DFT results

Compound	Symmetry	Functional	Remark	Highest Γ-point phonon frequency [cm⁻¹]
ZnAuGe	F-43m, No. 216	rev-vdW-DF2	without LO-TO splitting	147